| formula | system | method | remark | EA (Arrhenius) for volatile product desorption at 250 °C [eV] | base-10 logarithm of the product desorption rate constant in s⁻¹ at 250 °C |
|---|---|---|---|---|---|
| amorphous HfO2 film surface with an areal OH density of 6.7/nm² | reaction O-H* + Hf(OiPr)4 → O-Hf(OiPr)3* + iPrOH (Hf(OiPr)4 = tetraisopropoxohafnium) at a full inhibitor layer of (dimethylamino)trimethylsilane (bound by SiMe3(NMe2) + H* → SiC3H9* + C2H7N; 2.5 per nm²), surface cell area 1.19 nm², p = 10 Pa | transition-state theory on optB88-vdW//r2SCAN+rVV10 | not checked against measurements; a surface atom is drawn up, over an unknown barrier; one patch of a glass that a learned potential made; with estimated vibrations | 0.67 | 10.9 |